Relaxed structures from a DFT study of N on O's site next to a vacancy of Y in Y2O3 (Ia-3); on the Y site with 6 O at a mean 2.28 Å

They can include metastable forms, forms that only their symmetry keeps from distorting, and reference structures, such as a clean host or a free molecule. Many lattices were held, and may come from another functional. Learned potentials proposed many of the starting structures, and made any amorphous part.

A supercell with the defect (1 N, 95 O and 63 Y atoms, charge -1, net moment 1 μB), relaxed in HSE06:
159
Lattice="0 -10.6089 -10.6089 -10.6089 10.6089 0 10.6089 0 -10.6089" pbc="T T T"
O 6.807 -6.677 -20.18
O 9.568 -9.09 -19.87
O 1.391 -1.039 -19.753
Y 7.623 -5.296 -18.567
Y -2.298 0.005 -18.571
Y 5.294 -2.659 -18.208
Y 0 2.652 -18.219
O 9.239 -6.321 -17.397
O 3.931 -4.278 -17.417
O 1.033 -3.805 -17.353
O -1.025 -1.495 -17.353
O 1.402 1.085 -17.447
O 6.361 -6.793 -17.312
O 6.809 -3.92 -16.96
O 3.854 -1.394 -16.997
O -1.486 1.409 -17.017
Y 7.964 -7.62 -15.925
Y 5.305 -5.301 -15.917
Y -0.012 -5.238 -15.906
Y 2.591 -3.023 -15.87
Y -2.582 -2.277 -15.869
Y 0.021 -0.061 -15.908
Y -5.295 0.002 -15.918
Y 5.293 -0.027 -15.919
Y 2.647 2.313 -15.935
Y 0.001 5.303 -15.893
O -1.679 -4.068 -14.99
O 1.688 -1.231 -14.993
O 3.86 -6.711 -14.882
O 9.123 -3.924 -14.856
O -3.851 1.412 -14.883
O 1.561 -4.543 -14.645
O -1.55 -0.756 -14.643
O 4.306 -3.81 -14.523
O -4.296 -1.489 -14.524
O 6.345 -1.481 -14.513
O 1.061 1.53 -14.544
O -1.047 3.804 -14.524
O 3.921 -9.568 -14.43
O 6.698 -6.34 -14.432
O 3.933 1.057 -14.412
Y 5.309 -7.953 -13.618
Y -2.335 -5.321 -13.39
Y 2.339 0.018 -13.389
Y 3.004 -5.314 -13.292
Y -2.998 0.015 -13.294
Y 7.603 0.012 -13.261
Y -2.307 5.297 -13.263
Y 0.023 -7.916 -12.918
Y 5.28 -2.662 -12.904
Y -5.273 -2.638 -12.904
Y -0.012 2.617 -12.918
O 1.416 -6.359 -12.069
O 6.684 -4.256 -12.103
O -3.786 -4.211 -12.088
O 3.794 -1.087 -12.087
O -6.676 -1.044 -12.103
O -1.399 1.045 -12.064
O 1.39 4.207 -12.113
O 4.281 -6.811 -11.973
O -4.268 1.514 -11.974
O 6.342 1.497 -11.995
O 4.276 3.811 -11.994
O -1.041 6.79 -11.993
O 1.503 -9.222 -11.653
O -1.453 -6.547 -11.665
O 6.756 -1.37 -11.655
O 1.464 1.251 -11.66
O -1.493 3.918 -11.654
O 3.817 -3.937 -11.628
N -0.313 -3.141 -11.588
O 0.495 -2.027 -11.649
O -3.812 -1.359 -11.629
Y 0.008 -10.591 -10.621
Y 2.678 -7.612 -10.6
Y -5.271 -5.3 -10.612
Y 0.109 -5.283 -10.575
Y -2.641 -2.909 -10.562
Y 2.647 -2.382 -10.558
Y -7.943 -2.303 -10.618
Y -5.303 0.014 -10.608
Y -0.088 -0.001 -10.563
Y 5.281 0.002 -10.614
Y -2.668 2.312 -10.601
Y 7.97 2.339 -10.625
Y 2.651 2.973 -10.623
Y -5.298 5.296 -10.607
Y 0.002 5.291 -10.62
Y -2.657 7.613 -10.618
O -6.785 1.379 -9.55
O 3.811 1.375 -9.57
O -3.811 3.93 -9.551
O 1.5 6.673 -9.608
O -1.491 9.245 -9.607
O -1.541 -1.349 -9.452
O 1.57 -3.942 -9.427
O 1.051 3.792 -9.259
O 1.082 -6.78 -9.213
O -4.245 -3.808 -9.232
O -6.339 -1.498 -9.243
O 4.247 -1.501 -9.238
O 6.685 1.055 -9.157
O -1.057 1.482 -9.217
O 3.934 4.254 -9.156
O -4.26 6.808 -9.243
O -1.365 -4.253 -9.138
O 1.372 -1.043 -9.131
O -3.927 1.05 -9.1
O -6.665 4.259 -9.097
O -1.381 6.348 -9.144
Y 0.006 -2.654 -8.276
Y -5.298 2.654 -8.289
Y 5.31 2.655 -8.314
Y 0.004 7.959 -8.34
Y 2.995 -0.003 -7.955
Y 2.307 5.305 -7.962
Y 2.339 -5.322 -7.898
Y -7.605 -0.011 -7.95
Y -2.325 0.018 -7.901
Y -2.994 5.32 -7.949
Y 0.012 2.661 -7.606
Y -5.284 7.966 -7.599
O -3.919 -1.048 -6.766
O 1.381 1.023 -6.787
O -1.391 4.225 -6.837
O -6.678 6.358 -6.762
O -3.923 9.587 -6.81
O -6.335 1.485 -6.674
O 4.257 1.494 -6.702
O -4.263 3.824 -6.675
O 1.043 -3.806 -6.639
O -1.036 -1.494 -6.646
O 3.81 -1.379 -6.352
O 1.496 3.902 -6.406
O -3.844 6.704 -6.387
O -1.475 1.379 -6.325
O -9.126 3.929 -6.319
Y -2.653 -2.308 -5.283
Y 0.009 0.005 -5.285
Y 2.655 2.321 -5.314
Y -2.638 2.994 -5.327
Y -5.283 5.335 -5.31
Y -7.947 7.616 -5.283
O -3.818 1.378 -4.268
O -6.781 3.929 -4.268
O 1.494 -1.377 -4.249
O 1.055 1.504 -3.916
O -1.053 3.777 -3.938
O -6.335 6.79 -3.902
O -1.381 -1.042 -3.788
O -3.924 4.249 -3.804
O -9.219 6.351 -3.785
Y 0.005 -2.65 -2.99
Y -5.301 2.653 -3.012
Y 2.315 0.012 -2.654
Y -7.593 5.296 -2.652
O -1.38 1.101 -1.505
O -9.559 9.127 -1.383
O -6.747 6.679 -1.046
